DFT results

DFT-HSE06 predicts that C_i near the SiO<sub>2</sub>/4H-SiC(1-100) interface (1.1 Å into the amorphous SiO2 from interface 1, bonded to 1 C + 1 O at charge +2, bonded to 1 O + 2 Si at charge -2) (remark: one site in one model) has a total spin magnetisation in charge state +1 of 1 μB, a nearest-neighbor distance of the C atom, to O, charge state +1 of 1.265 Å, an intrinsic atomic orbital (IAO) partial charge of C in charge state +1 of 0.33 e and a Hirshfeld spin moment of the C atom carrying the most spin, charge state +1 of 0.58 μB.